a-InGaZnO4 (cooling rate 270 K/ps), O atom (neighbours Ga at 1.86 Å (which has 4 O), In at 2.12 Å (5 O), In at 2.13 Å (3 O); 2.79 Å from the defect) at an O vacancy holding one H (charge 0; as H on metal; the missing O was bonded to 2 In, 1 Ga and 1 Zn; nearest metals Ga at 1.8 Å, Zn at 1.8 Å, In at 2.3 Å, In at 3.5 Å and In at 3.6 Å) | LAK on r2SCAN geometries (remark: a learned potential made the glass; this form is never the stable one in HSE06) | net s spin on the atom (in its PAW sphere) 0.004 electrons | net p spin on the atom (in its PAW sphere) 0.051 electrons